DFT results

mBEEF run on orthorhombic ordered Ge0.25Si0.75 (space group Pmmn), neutral silicon vacancy (next to 2 Ge and 2 Si), 32-site supercell, μ_Si at the Si-rich limit (remark: doubtful: it includes the strain energy of another functional's geometry) finished: E_f = 4.10 eV
DFT-r2SCAN run on ScHf5N6 (space group C2/m), neutral Hf vacancy (site 3 of 3), 36-atom cell, from the pure elements (remark: doubtful) finished: E_f = 1.57 eV
DFT-PBEsol run on tetragonal ordered Hf0.5Ti1.5Cu (space group P4mm), neutral copper vacancy (13-fold site), 24-atom cell, μ_i = μ_i(pure element) finished: E_f = 1.36 eV
DFT-PBEsol run on CaLaY2Ru (space group P4/mmm), neutral Ca-on-La antisite, 30-atom cell, from the pure elements finished: E_f = 0.03 eV
DFT-r2SCAN run on CoAl6Ge2 (space group P31m), neutral Al vacancy (10-fold site), 27-atom cell, from the pure elements (remark: doubtful) finished: E_f = 1.29 eV
vdW-DF3-opt1 run on trigonal Al3AgNiPt (space group P3m1), neutral platinum vacancy, 24-atom cell, μ_i = μ_i(pure element) (remark: doubtful: it includes the strain energy of another functional's geometry) finished: E_f = 1.24 eV
MACE-MPA-0 (machine-learned potential) run on monoclinic CoZrHfSi2 (space group C2/m), neutral cobalt-on-hafnium antisite, 30-atom cell, μ_i = μ_i(pure element) finished: E_f = 2.65 eV
DFT-r2SCAN run on tetragonal Rh2CaGeP (space group I4mm), neutral calcium vacancy, 25-atom cell, μ_i = μ_i(pure element) finished: E_f = 2.84 eV
DFT-HSE06 run on TiNbCo4Al2 (space group P-4m2), neutral Al-on-Ti antisite, 32-atom cell, from the pure elements (remark: doubtful: it includes the strain energy of another functional's geometry) finished: E_f = -0.34 eV
r²SCAN+SOC run on rhombohedral V3TaTi4C4 (space group R3m), neutral carbon vacancy (next to 3 Ti and 3 V), 24-atom cell, μ_i = μ_i(pure element) (remark: doubtful: it includes the strain energy of another functional's geometry) finished: E_f = 2.67 eV
DFT-HSE06 run on Ba2HfS4 (space group P21/m), neutral S vacancy (site 3 of 3), 28-atom cell, from the pure elements finished: E_f = 4.49 eV
DFT-PBEsol run on cubic AlCoSi (space group F-43m), neutral cobalt-on-aluminum antisite, 24-atom cell, μ_i = μ_i(pure element) finished: E_f = 0.49 eV
SOGGA11 run on tetragonal Ir9Ti2Sc (space group P4/mmm), neutral titanium-on-scandium antisite, 48-atom cell, μ_i = μ_i(pure element) (remark: doubtful: it includes the strain energy of another functional's geometry) finished: E_f = -0.74 eV
r²SCAN+rVV10 run on orthorhombic SnCu2Tl2Se4 (space group Fmm2), neutral selenium vacancy (site 1 of 2), 36-atom cell, μ_i = μ_i(pure element) (remark: doubtful: it includes the strain energy of another functional's geometry) finished: E_f = 1.22 eV
DFT-r2SCAN run on tetragonal Ru6NbTa2Ti3 (space group P4mm), neutral tantalum vacancy (next to 8 Ru, 4 Ta and 2 Ti), 24-atom cell, μ_i = μ_i(pure element) finished: E_f = 1.21 eV
BEEF-vdW run on tetragonal Ta5HfC6 (space group P4/mmm), neutral hafnium-on-tantalum antisite (site 2 of 3), 48-atom cell, μ_i = μ_i(pure element) (remark: doubtful: it includes the strain energy of another functional's geometry) finished: E_f = -0.86 eV
DFT-r2SCAN run on monoclinic Sb3O4Cl (space group P2/c), neutral chlorine vacancy, 32-atom cell, μ_i = μ_i(pure element) finished: E_f = 3.35 eV
DFT-PBEsol run on rhombohedral SnMo3Nb3Ge (space group R3), neutral germanium-on-tin antisite, 32-atom cell, μ_i = μ_i(pure element) finished: E_f = -0.76 eV
PET-OMat-S (machine-learned potential) run on orthorhombic ZnRb2Ge (space group Cmcm), neutral interstitial lithium atom, 32-atom cell, μ_i = μ_i(pure element) finished: E_f = 0.77 eV
DFT-PBEsol run on orthorhombic Pb7Se4Te3 (space group Immm), neutral tellurium vacancy (site 1 of 2), 28-atom cell, μ_i = μ_i(pure element) finished: E_f = 1.92 eV
DFT-HSE06 run on orthorhombic Ni7Pt2FeMn2 (space group Cmmm), neutral manganese vacancy, 24-atom cell, μ_i = μ_i(pure element) (remark: doubtful: it includes the strain energy of another functional's geometry) finished: E_f = 2.85 eV
WC run on tetragonal CuAgAsO4 (space group I-4), neutral interstitial lithium atom, 28-atom cell, μ_i = μ_i(pure element) (remark: doubtful: it includes the strain energy of another functional's geometry) finished: E_f = -3.04 eV
rev-vdW-DF2 run on CuPt-ordered In0.5Ga0.5Sb, neutral interstitial lithium atom, 28-atom cell, μ_i = μ_i(pure element) (remark: doubtful: it includes the strain energy of another functional's geometry) finished: E_f = -0.06 eV
DFT-r2SCAN run on monoclinic AgSAsO (space group P21), neutral arsenic-on-sulfur antisite (site 1 of 2), 32-atom cell, μ_i = μ_i(pure element) finished: E_f = 1.51 eV
SevenNet-l3i5 (machine-learned potential) run on monoclinic ordered Pb3CdSe0.5Te3.5 (space group Pm), neutral interstitial oxygen atom, 32-atom cell, μ_i = μ_i(pure element) finished: E_f = -0.81 eV
DFT-HSE06 run on trigonal ordered Ga0.5Al0.5P (space group P3m1), neutral aluminum-on-gallium antisite (site 3 of 4), 48-atom cell, μ_i = μ_i(pure element) (remark: doubtful: it includes the strain energy of another functional's geometry) finished: E_f = -0.44 eV
r²SCAN+rVV10 run on NaScIn2Cl6 (space group R3), neutral In vacancy (site 1 of 2), 30-atom cell, from the pure elements (remark: doubtful) finished: E_f = 1.76 eV
SevenNet-l3i5 (machine-learned potential) run on tetragonal Bi2YbO4I (space group P4/mmm), neutral iodine-on-ytterbium antisite, 32-atom cell, μ_i = μ_i(pure element) finished: E_f = 4.43 eV
DFT-r2SCAN run on RbLi2F3 (space group I4/mmm), neutral F vacancy (4-fold site), 30-atom cell, from the pure elements finished: E_f = 7.20 eV
DFT-HSE06 run on monoclinic Al2Ni3Co2 (space group C2/m), neutral interstitial oxygen atom, 28-atom cell, μ_i = μ_i(pure element) (remark: doubtful: it includes the strain energy of another functional's geometry) finished: E_f = 0.00 eV
PET-OMAD-S (machine-learned potential) run on cubic PdPtHfSc (space group F-43m), neutral palladium vacancy, 32-atom cell, μ_i = μ_i(pure element) finished: E_f = 1.77 eV
DFT-PBEsol run on TiNi9Sb2 (space group P4/mmm), neutral Ni vacancy (site 2 of 4), 48-atom cell, from the pure elements finished: E_f = 0.67 eV